DFT results

formula & system & functional & remark & length of the shortest gallium–oxygen bond [Å] & largest bond length d(Ga–O) [Å] \\
\hline
pristine surface of amorphous InGaZnO$_4$ & surface Ga atom (bonded to 3 O; 2.5 Å below the adsorbate-free surface's top heavy atom) beside reacted Si2H6 (split into H3OSi (with O from the slab, with no bond to the surface) and SiH3 (on O)), coverage 0.86 per nm² & r²SCAN+rVV10 & one small patch, and a learned potential made the glass; other products may be lower & 1.85 & 1.92 \\